Calculated properties

With rev-vdW-DF2, we obtain for the reaction Ir(C2H4)2(acac)* + O* → Ir(C2H4)2* + CH3C(O)2CHC(CH3)O* on Ir(100) (acac: acetylacetonate) (remark: this method puts whole depositions too far uphill; a bond is so stretched that an adsorbate may be little more than its pieces) a reaction energy with each species adsorbed separately of -0.84 eV.
Calculations on the reaction Ru(CH2CHCHCH2)(PhEt)* + O* → Ru(CH2CHCHCH)(PhEt)* + OH* on Ru(0001) (PhEt: ethylbenzene) with optB88-vdW//rev-vdW-DF2 (remark: this method puts whole depositions too far uphill; a bond is so stretched that an adsorbate may be little more than its pieces) yield a reaction energy with each species adsorbed separately of -0.01 eV.
Calculations on O<sub>2</sub> dissociation (O<sub>2</sub>* → 2 O*) on Rh(211) with 2.8 preadsorbed CH<sub>2</sub>CHCH<sub>2</sub> per nm² (A = 1.07 nm²) with RPBE//rev-vdW-DF2 (remark: not checked against measurements; the layer rearranges into a higher form than its reference, and a lower one may exist) yield a reaction energy with each species adsorbed separately of -1.71 eV.
Calculations on the surface reaction CH<sub>2</sub>C(C)CH* → CH<sub>2</sub>CC* + CH* on η2 CuAl(001) (Al/Cu termination, b < c < a setting) with r2SCAN+rVV10//rev-vdW-DF2 (remark: not checked against measurements) yield a reaction energy with each species adsorbed separately of -0.28 eV.
With HSE06-D3(BJ)//r2SCAN+rVV10 with a CCSD(T) cluster correction, we obtain for the etch step H(g) → H (on the site's own Si), with the surface's Si-Si parted (the first reaction of H• near the Si-Si back bond of (*Si)(*SiF)SiF2; once the site has reacted with 1 F2) on Si(110), with one F on each top Si atom (1.25 nm² cell) (remark: not checked against measurements) an E<sub>rxn</sub> (product minus isolated reactants) of -1.26 eV.
With HSE06-D3(BJ)//r2SCAN+rVV10 with a ωB97M-V cluster correction, we obtain for the reaction F* + H* → HF(g) (recombinative desorption) at two bonded surface atoms (Ge-F and Ge-H) on otherwise H-covered Ge(110) (1.36 nm² cell) (remark: not checked against measurements) a ΔE<sub>rxn</sub> (separated products) of 1.82 eV, a pre-desorption reaction energy (to adsorbed products) of 1.45 eV and a desorption energy of the volatile product of 0.37 eV.
With RPBE//rev-vdW-DF2, we obtain for the dissociation of adsorbed AlH into adsorbed Al and adsorbed H on Al/Ru-terminated RuAl(110) (remark: this method puts whole depositions too far uphill) a reaction energy with each species adsorbed separately of -0.21 eV.